First-principles data

With r2SCAN meta-GGA, we obtain for wurtzite AlN with substitutional Zn (2.08% of cations) and substitutional O (2.08% of anions) (fully relaxed, single Al₄₇ZnN₄₇O SQS, single domain) (remark: not checked against measurements) an e33 piezoelectric coefficient of 1.45 C/m2, an e31 piezoelectric coefficient of -0.56 C/m2, an e15 piezoelectric coefficient of -0.30 C/m2 and a piezoelectric stress constant e31,f of a clamped thin film of -0.96 C/m2.
With r2SCAN+rVV10, we obtain for non-centrosymmetric orthorhombic ZrO₂ (Pca2_1) with a cation-site Y fraction of 12.5%, a compensating O-site vacancy fraction of 3.12% and the dopants filling neighbouring cation sheets one at a time perpendicular to the a direction (stress-free Zr₂₈Y₄O₆₂ cell, monodomain, 1 = long axis, 3 = polarization direction with fluorite as the nonpolar reference) (remark: not checked against measurements; the polar phase is strongly distorted) an e33 piezoelectric coefficient of -0.73 C/m2, an e31 piezoelectric coefficient of -0.06 C/m2, an e32 piezoelectric coefficient of -0.95 C/m2, an e15 piezoelectric coefficient of 0.16 C/m2 and an e24 piezoelectric coefficient of 1.28 C/m2.